Simulation summary

Crystal & Symmetry & Case & Functional & Remark & Result \\
\hline
orthorhombic ZrWSi$_{2}$ & Pmmm & at 3 GPa & WC & - & calculated band gap 0.00 eV \\
triclinic Hf$_{2}$ZrGe$_{3}$N$_{8}$ & P1 & - & DFT-PBE & doubtful & hole mass (harmonic mean over directions) 2.556 m_e \\
tetragonal HfZrSi$_{2}$O$_{8}$ & I$\bar{4}$m2 & -2.4% axial strain in the [100] direction & DFT-PBEsol & - & volume 10.6 Å³ per atom \\
Sc2InAlN4 & P2/m & - & PET-MAD-S 1.6 (machine-learned potential) & - & volume 10.9 Å³ per atom \\